orthorhombic In3AlPSb3 (Pmm2, orthorhombic) by HSE -> calculated maximum gap around the Fermi energy 0.678 eV, calculated energy separation between the highest filled and lowest empty states 0.678 eV
monoclinic YSc3In2N6 (C2, monoclinic) by r²SCAN+D3(BJ)-ATM -> calculated maximum gap around the Fermi energy 1.859 eV, calculated energy separation between the highest filled and lowest empty states 1.859 eV